First-principles data

* one N atom on free-standing graphene with a six-atom hole (one ring): r2SCAN+rVV10 (remark: barely checked against measurements) atomic binding energy at the strongest binding site (free-atom reference, exothermic positive) 6.70 eV, deepest-site energy with respect to half a N2 molecule -1.93 eV, relative stability vs an adatom on the pristine sheet at the deepest site (negative = more stable) -6.25 eV